| crystal | system | method | remark | result |
|---|---|---|---|---|
| bare Ge(001)-(2×1) surface, biaxial strain +1.5% | reaction SiH2Cl2(g) → SiH2Cl* + Cl* (dissociative adsorption; the two halves go to facing atoms of two dimer rows) at whichever two nearby dimer atoms give the lowest path (bare Ge and bare Ge), 2.64 nm² surface cell | rev-vdW-DF2//r2SCAN+rVV10 | r2SCAN+rVV10 missed its lab check on barriers | activation barrier (from the adsorbed state) 0.04 eV; transition-state energy (relative to the separated reactants) -0.42 eV; reverse barrier 0.56 eV; overall barrier (largest rise from any state to a later one) 0.04 eV |
| alpha-cristobalite SiO2 (101) surface, single silanol coverage 4.9 /nm² | reaction O-SiH2I* + O3 → O-SiHI(OOOH)* (oxidant's insertion; following O-H* + SiH2I2 → O-SiH2I* + HI; the grafted Si is bonded to one O of the surface), 1.63 nm² surface cell | ωB97M-V//r2SCAN+rVV10 | not checked against measurements; one determinant describes ozone poorly | activation barrier (from the adsorbed state) 0.43 eV; transition-state energy (relative to the separated reactants) 0.34 eV; reverse barrier 4.37 eV; overall barrier (largest rise from any state to a later one) 0.43 eV |
| Si(110), with one H on each top Si atom | etch step (*Si)(*SiH)2SiH + HF(g) → (*Si)(*SiH)SiHF + *SiH2 (HF breaking the Si-Si chain bond), 1.25 nm² cell | HSE06-D3(BJ)//r2SCAN+rVV10 | r2SCAN+rVV10 missed its lab check on barriers | activation barrier (from the adsorbed state) 2.08 eV; transition-state energy (relative to the separated reactants) 1.94 eV; reverse barrier 2.01 eV |
| Si0.5Ge0.5(100)-(2×1) slab with one Cl adsorbed on each atom of the surface dimers | reaction Cl* + SiH4 → H* + SiH3Cl, 1.22 nm² supercell | optB88-vdW//r2SCAN+rVV10 | r2SCAN+rVV10 missed its lab check on barriers; one random arrangement of the alloy | activation barrier (from the adsorbed state) 1.24 eV; transition-state energy (relative to the separated reactants) 1.05 eV |
| β-phase Si3N4(0001) with mixed surface termination, 6.0 NH2 plus 6.0 NH per nm² | etch step (*N)SiF3 + PF5(g) → *N(PF4) + SiF4(g) (PF5 breaking the last Si-N back bond; once the site has reacted with 2 HF; the site also has a dative bond), 1.50 nm² surface cell | ωB97M-V//r2SCAN+rVV10 | r2SCAN+rVV10 missed its lab check on barriers; a higher saddle may lie on the way; other bonds change too; the reference surface relaxed to a lower form | activation barrier (from the adsorbed state) 1.67 eV; transition-state energy (relative to the separated reactants) 1.35 eV; overall barrier (largest rise from any state to a later one, desorption included) 1.67 eV |
| a-Al2O3 with 7.2 F/nm² | reaction MoF6 → MoF5* + F*, 1.11 nm² supercell | rev-vdW-DF2//r2SCAN+rVV10 | r2SCAN+rVV10 missed its lab check on barriers; a lower, reacted state exists; includes a rearrangement of the surface; one patch of a glass that a learned potential made; the slab has a lower form | activation barrier (from the adsorbed state) 0.04 eV |
| (0001)-oriented wurtzite ZnO with a hydroxyl-terminated surface carrying 5.6 bridged OH groups/nm² | reaction O-H* + RuO4 → O-RuO3(OH)*, 1.08 nm² supercell | rev-vdW-DF2//r2SCAN+rVV10 | r2SCAN+rVV10 missed its lab check on barriers; a higher saddle may lie on the way; includes a rearrangement of the surface; the path was followed in a higher electronic state; the polar slab has an unscreened field | activation barrier (from the adsorbed state) 0.38 eV |
| stepped (0001) surface of 4H-SiC (bilayer step height), all other surface sites capped by H | reaction SiF4(g) → SiF3* + F* (dissociative adsorption) at two neighbouring atoms of a step's edge (bare C and bare C), 2.62 nm² surface cell | rev-vdW-DF2//r2SCAN+rVV10 | r2SCAN+rVV10 missed its lab check on barriers; a barrierless path may exist; a spin crossing wasn't calculated | activation barrier (from the adsorbed state) 1.12 eV; transition-state energy (relative to the separated reactants) 0.93 eV; reverse barrier 1.93 eV; overall barrier (largest rise from any state to a later one) 1.12 eV |
| pristine Ru(0001) | reaction Mo(NtBu)2(NMe2)2 → Mo(NtBu)2(NMe2)* + NMe2* (Mo(NtBu)2(NMe2)2 = bis(tert-butylimido)bis(dimethylamido)molybdenum), 1.57 nm² supercell | RPBE//r2SCAN+rVV10 | r2SCAN+rVV10 missed its lab check on barriers; a higher saddle may lie on the way; the saddle covers only part of the step; the saddle may be that of another motion | activation barrier (from the adsorbed state) 0.21 eV; transition-state energy (relative to the separated reactants) 0.77 eV; largest barrier from a minimum on the path itself -0.15 eV |
| pristine Mo(110) | reaction C3H9Si* + H2 → C3H10Si + H* at a full inhibitor layer of chlorotrimethylsilane (bound by SiMe3Cl → SiC3H9* + Cl*; 2.0 per nm²), 1.54 nm² supercell | optB88-vdW//r2SCAN+rVV10 | r2SCAN+rVV10 missed its lab check on layers' densities and losses; a barrierless path may exist; the products lie above the transition state; the saddle covers only an earlier part of the step | activation barrier (from the adsorbed state) 0.21 eV; transition-state energy (relative to the separated reactants) 0.11 eV |
| amorphous HfO2 surface with an OH density of 6.7 nm⁻² | reaction [I]* + Hf(NMe2)4 → NMe2* + [I]Hf(NMe2)3 (Hf(NMe2)4 = tetrakis(dimethylamido)hafnium) at a full inhibitor layer of iodoethane (bound by EtI → C2H5* + I*; 1.7 per nm²), 1.19 nm² supercell | HSE06-D3(BJ)//r2SCAN+rVV10 | not checked against measurements; crowded by its periodic images; from a constrained structure, not a true saddle; one patch of a glass that a learned potential made; the constraint may raise the top | activation barrier (from the adsorbed state) 0.45 eV |
| pristine Al(111) surface | etch step XeF2(g) → F (on 1 Al) + XeF (on 1 Al) (XeF2 breaking its Xe-F bond), 1.10 nm² surface cell | r2SCAN+rVV10 | not checked against measurements; no saddle was found | activation barrier (from the start of the path) 0.00 eV |